* rhombohedral Hf₃TiN₄(011̄8) slab (R3̄m, No. 166): r2SCAN meta-GGA (remark: on (01−18), nearest to Hf and N) r2SCAN activation energy for dissociation of adsorbed H₂O 0.19 eV, DFT-r2SCAN energy of side-by-side H₂O dissociation products -1.21 eV, r2SCAN transition-state energy for H₂O dissociation -0.582 eV